DFT results

- bare (111)-oriented nickel surface, ordered monolayer of the alkyne C8H6 (R-C≡CH → RCC* + ½ H2, R = phenyl), 3.85 molecules per nm², 2 per cell: rev-vdW-DF2 average number of bonds to the surface 6 per molecule, average distance from the adsorbate's C to the surface Ni atoms it is bonded to 2.00 angstrom
- bare (111)-oriented silver surface, ordered monolayer of the phosphonic acid C2H7O3P (R-PO(OH)2 → RPO3H* + ½ H2, R = ethyl), 4.63 molecules per nm², 1 per cell: rev-vdW-DF2 average number of bonds to the surface 3 per molecule, average distance from the adsorbate's O to the surface Ag atoms it is bonded to 2.35 angstrom
- bare GaN(10-10), ordered monolayer of the sulfonic acid C6H6O3S (R-SO3H → RSO3* + H*, R = phenyl, H* on a surface anion), 2.43 molecules per nm², 2 per cell: rev-vdW-DF2 average number of bonds to the surface 2 per molecule, average distance from the adsorbate's O to the surface Ga atoms it is bonded to 2.01 angstrom
- clean RuAl(110), ordered monolayer of the carboxylic acid C7H6O2 (R-COOH → RCOO* + ½ H2, R = phenyl), 3.99 molecules per nm², 2 per cell: rev-vdW-DF2 (remark: r2SCAN+rVV10's magnetism here may be an artefact) average number of bonds to the surface 2.5 per molecule, average distance from the adsorbate's O to the surface Ru atoms it is bonded to 2.23 angstrom, adsorbate–substrate bond distance r(O–Al) 1.93 angstrom
- bare (0001) surface of α-Al₂O₃, ordered monolayer of the carboxylic acid C5H10O2 (R-COOH → RCOO* + H*, R = butyl, H* on a surface anion), 3.41 molecules per nm², 2 per cell: rev-vdW-DF2 average number of bonds to the surface 1.5 per molecule
- bare wurtzite ZnO(10-10), ordered monolayer of the sulfonic acid C6H6O3S (R-SO3H → RSO3* + H*, R = phenyl, H* on a surface anion), 3.98 molecules per nm², 2 per cell: rev-vdW-DF2 average number of bonds to the surface 1.5 per molecule, average distance from the adsorbate's O to the surface Zn atoms it is bonded to 1.97 angstrom